formula  method  remark  valence offset (film less substrate) [eV]  conduction offset (film less substrate) [eV]
RbCaF$_3$(100) (Pm$\bar{3}$m)/LaSF(001) (P4/nmm) stack  r2SCAN+rVV10 with HSE06 band edges  -  -4.59  1.78
SrS(100) (Fm$\bar{3}$m)/ZrO$_2$(111) (Fm$\bar{3}$m) stack  r2SCAN+rVV10 with HSE06 band edges  -  1.69  0.109
YN(100) (Fm$\bar{3}$m)/HoN(100) (Fm$\bar{3}$m) stack  r2SCAN+rVV10 with HSE06 band edges  4f levels left out  -0.0702  0.165
SrZrO$_3$(010) (Pnma)/GaAs(100) (F$\bar{4}$3m) stack, lattice match 2  r2SCAN+rVV10 with HSE06 band edges  -  -2.81  1.18
KMgF$_3$(100) (Pm$\bar{3}$m)/BeO(10$\bar{1}$0) (P6$_3$mc) stack  r2SCAN+rVV10 with HSE06 band edges  -  -2.54  -2.34
PbSe(110) (Fm$\bar{3}$m)/LaYO$_3$(001) (Pnma) stack  r2SCAN+rVV10 with HSE06 band edges  -  1.90  -4.14
Fm-3m CaF2(111) on Cmcm MgTi2O5(001)  r2SCAN+rVV10 with HSE06 band edges  -  -3.24  1.80
Cmc21 Cs2S3(110) on P-3m1 La2O2S(0001)  r2SCAN+rVV10 with HSE06 band edges  -  0.833  -0.833
NaBr(100) (Fm$\bar{3}$m)/AgInSe$_2$(101) (I$\bar{4}$2d) stack, lattice match 2  r2SCAN+rVV10 with HSE06 band edges  -  -1.79  2.67
P63mc ZnO(10-10) on Pnma Ca2GeO4(100)  r2SCAN+rVV10 with HSE06 band edges  -  0.842  -2.09
K$_3$OI(110) (Pm$\bar{3}$m)/AlN(11$\bar{2}$0) (P6$_3$mc) stack  r2SCAN+rVV10 with HSE06 band edges  -  3.69  0.400
LiBr(110) (Fm$\bar{3}$m)/Bi$_2$O$_2$Se(103) (I4/mmm) stack, lattice match 2  r2SCAN+rVV10 with HSE06 band edges  -  -1.06  4.13
MgBr$_2$(0001) (P$\bar{3}$m1)/ZnS(0001)A (P6$_3$mc) [4H polytype] stack  r2SCAN+rVV10 with HSE06 band edges  -  -0.977  1.04
GaP(110) (F$\bar{4}$3m)/Te$_2$O$_5$(001) (P2$_1$) stack  r2SCAN+rVV10 with HSE06 band edges  -  2.75  1.63
Fm-3m NaI(100) on F-43m AgI(100)  r2SCAN+rVV10 with HSE06 band edges  -  -1.13  1.06
La$_2$O$_2$Te(101) (I4/mmm)/ZnF$_2$(110) (P4$_2$/mnm) stack  r2SCAN+rVV10 with HSE06 band edges  -  6.14  2.60
SrO(100) (Fm$\bar{3}$m)/La$_2$O$_3$(01$\bar{1}$1) (P$\bar{3}$m1) stack  r2SCAN+rVV10 with HSE06 band edges  -  0.280  -0.219
MgCl$_2$(0001) (P$\bar{3}$m1)/PbBr$_2$(100) (Pnma) stack, lattice match 2  r2SCAN+rVV10 with HSE06 band edges  -  -1.02  2.47
BeS(110) (F$\bar{4}$3m)/AlAsO$_4$(01$\bar{1}$2) (P3$_1$21) stack  r2SCAN+rVV10 with HSE06 band edges  -  2.41  0.261
BeO(0001)B (P6$_3$mc)/SiO$_2$(10$\bar{1}$0) (P3$_2$21) stack, lattice match 4  r2SCAN+rVV10 with HSE06 band edges  -  1.38  3.11
BeSiN$_2$(010) (Pna2$_1$)/La$_2$O$_2$S(0001) (P$\bar{3}$m1) stack  r2SCAN+rVV10 with HSE06 band edges  -  0.330  2.75
ScF$_3$(100) (Pm$\bar{3}$m)/Al$_2$O$_3$(100) (C2/m) stack  r2SCAN+rVV10 with HSE06 band edges  -  -4.81  -2.66
Pnma GdScO3(001) on Amm2 BaTiO3(010)  r2SCAN+rVV10 with HSE06 band edges  4f levels left out  0.528  3.30
Ga$_2$AsP(100) (P$\bar{4}$m2) [zincblende (110)]/KZnF$_3$(110) (Pm$\bar{3}$m) stack  r2SCAN+rVV10 with HSE06 band edges  -  3.64  -0.982